DFT results

Crystal; Case; Theory; Shortest bond from adsorbate Zr to surface Cu [Å]
TDMAZ adsorbed on the bare Cu(100) surface; coverage 0.99 per nm², intact; vdW-DF2; 3.17